1. NbAl3 (I4/mmm), Co on Nb's site: r2SCAN meta-GGA Bader charge of Co -1.01 e, magnetic moment of Co 0.93 μB, relaxation volume -6.6 Å³, shortest Co-Al distance 2.61 Å
2. pristine cobalt (0001) substrate, surface Co atom (bonded to 9 Co, and to S of the adsorbate; 0.1 Å above the adsorbate-free surface's top heavy atom) beside intact adsorbed thiophene, adsorbed at an areal density of 1.19/nm²: r²SCAN on r²SCAN+rVV10 geometries (remark: at best metastable, as a reacted form is lower) Bader charge of Co (ground state) 0.05 e, Bader charge of Co (with the core hole, counting its charge) -0.04 e, local spin moment of Co (ground state) 1.60 μB, local spin moment of Co (with the core hole) 0.40 μB
3. α-cristobalite SiO<sub>2</sub> (101) with silanol number α<sub>OH</sub> = 4.9 nm⁻² (single silanols), Co atom (in CHCoO2; bonded to 2 O and C, and to 2 O of the surface) of the adsorbed product of the step O-Co(C5H5)* + HCOOH → O-Co(O2CH)* + CpH (earlier: CoCp2 binds at O-H and loses Cp as CpH), adsorbed at an areal density of 0.61/nm²: r²SCAN on r²SCAN+rVV10 geometries (remark: the product may have lower forms; less sure, as electrons probably drifted into a level that the hole pulls down) Bader charge of Co (with the core hole, counting its charge) 1.21 e, local spin moment of Co (with the core hole) 1.61 μB, adsorbate's gain of Bader electrons with the core hole (which overstates the charge transfer) 0.69
4. Co interstitial in a-As<sub>2</sub>Se<sub>3</sub>, for q = +3, averaged over cells with only the lowest-energy site of each counted: r2SCAN meta-GGA (remark: a learned potential made the glass; charge or spin leaves the guest in some cells; the guest binds to a flaw of the glass in some cells) Bader charge of Co 0.65 e, net spin moment 1 μB
5. Mo3Si (Pm-3n), Co migration by the vacancy mechanism, on Mo's site, paired with a vacancy of Mo: r2SCAN meta-GGA Bader charge of Co (in the lowest state) -0.12 e, magnetic moment of Co (in the lowest state) 1.36 μB, relaxation volume (in the lowest state) -9.6 Å³, shortest Co-Mo distance (in the lowest state) 2.43 Å, shortest Co-Si distance (in the lowest state) 2.64 Å
6. extra Co atom in OSG (SiCOH) with a CH3:Si ratio of 1:3, for q = +2, averaged over cells with only the lowest-energy site of each counted: r2SCAN meta-GGA (remark: the glass is a bond-switching model) Bader charge of Co 1.42 e, net spin moment 3 μB
7. Ni<sub>3</sub>Si (Pm-3m), cobalt interstitial migration: r2SCAN meta-GGA Bader charge of Co (in the lowest state) -0.59 e, magnetic moment of Co (in the lowest state) 1.31 μB, relaxation volume (in the lowest state) 19.2 Å³, shortest Co-Ni distance (in the lowest state) 2.02 Å, shortest Co-Si distance (in the lowest state) 2.16 Å
8. Pt (Fm-3m), Co on Pt's site at the coherent twin boundary on (111): r2SCAN meta-GGA (remark: an electronic state is unsure) Bader charge of Co (on the site nearest the fault plane) 0.80 e, distance from Co to its nearest atom (on the site nearest the fault plane) 2.735 Å, Bader charge of Co (far from the fault) 0.80 e, distance from Co to its nearest atom (far from the fault) 2.734 Å, relaxation volume (far from the fault) -2.8 Å³